At the r2SCAN with spin–orbit coupling level, orthorhombic Cu₂HgS₄Sn (#31) (remark: The undoped crystal's own electrons and holes change the coefficient by 10 μV/K or more up to 10¹⁹ per cm³ at 300 K, up to 10²⁰ at 600 K and up to 10²⁰ at 900 K, and the second set's often at heavier doping and lower temperature too. Those values, of which some even have their sign reversed, hang on the gap, and on giving electrons and holes the same relaxation time. r2SCAN usually makes a gap too narrow. HSE06 gives these bands a gap of 0.74 eV) shows a σc/τ (undoped, 300 K) of 0.47 ×10¹⁸ per Ω m s, a σc/τ (undoped, 600 K) of 1.7 ×10¹⁸ per Ω m s and a σc/τ (undoped, 900 K) of 3.4 ×10¹⁸ per Ω m s.